{"formula": "iron oxychloride (FeOCl)", "sg": "P2/c", "case": "+1% [100] uniaxial strain", "xc": "revTPSS", "magnetization M [μ_B/atom]": 0.0}
{"formula": "Cr2AlF9", "sg": "Cmcm", "xc": "r2SCAN", "magnetization M [μ_B/atom]": 0.0}
{"formula": "La3FeAl2O9", "sg": "P4/mmm", "case": "at 4 GPa", "xc": "PBEsol", "remark": "doubtful: the k-mesh, or the interpolation on it, may be too coarse", "magnetization M [μ_B/atom]": 0.2}
{"formula": "MnPdNi6", "sg": "P4/mmm", "xc": "LDA", "magnetization M [μ_B/atom]": 0.8}
{"formula": "Cu2CrF6", "sg": "P42/mnm", "xc": "PBE+U", "magnetization M [μ_B/atom]": 0.4}
{"formula": "VFeP2S6", "sg": "C2", "case": "biaxially strained by +2% in the (001) plane", "xc": "rVV10", "magnetization M [μ_B/atom]": 0.1}
{"formula": "Cu2CoSnSe4", "sg": "I-42m", "case": "+2.4% biaxial strain in the (110) plane", "xc": "r2SCAN", "magnetization M [μ_B/atom]": 0.4}
{"formula": "NiCoPt2", "sg": "Cmmm", "case": "biaxially strained by -2% in the (010) plane", "xc": "PBEsol", "magnetization M [μ_B/atom]": 0.8}
{"formula": "Y2VN2O2", "sg": "P-6m2", "case": "pressurized to 2.5 GPa", "xc": "HSE06", "magnetization M [μ_B/atom]": 0.1}
{"formula": "barium iron niobate (Ba2FeNbO6)", "sg": "P4/mmm", "case": "biaxially strained by +2% in the (001) plane", "xc": "PBEsol", "magnetization M [μ_B/atom]": 0.4}
{"formula": "AuFeOS", "sg": "R3m", "case": "biaxially strained by -1.2% in the (0001) plane", "xc": "r2SCAN", "magnetization M [μ_B/atom]": 0.5}
{"formula": "KFe2O3", "sg": "C2/m", "xc": "r2SCAN", "magnetization M [μ_B/atom]": 0.2}
{"formula": "Ni6CuAl", "sg": "P4/mmm", "xc": "r2SCAN", "magnetization M [μ_B/atom]": 0.3}
{"formula": "MnCuB8", "sg": "C2/m", "case": "pressurized to 3 GPa", "xc": "PBEsol", "magnetization M [μ_B/atom]": 0.0}
{"formula": "Fe4PtNi3", "sg": "C2/m", "case": "biaxially strained by +1.5% in the (001) plane", "xc": "PBE", "magnetization M [μ_B/atom]": 1.6}
{"formula": "double perovskite Ba2CoMoO6", "xc": "HSEsol", "remark": "not the ground state", "magnetization M [μ_B/atom]": 0.3}